r²SCAN gives orthorhombic ZrTaZn (space group Imma, No. 74) a ΔE_f of -0.08 eV/atom.
SevenNet-l3i5 (machine-learned potential) predicts that orthorhombic FeCo₂In₂Ga₂ (space group Fmmm, No. 69) has a ΔE_f of -0.03 eV/atom.
HSE predicts that YCo2Si2 (space group I4/mmm) (remark: doubtful: it includes the strain energy of another functional's geometry) has a ΔE_f of -0.69 eV/atom.
HSE gives orthorhombic IrGa₂ (space group Immm, No. 71) a ΔE_f of -0.49 eV/atom.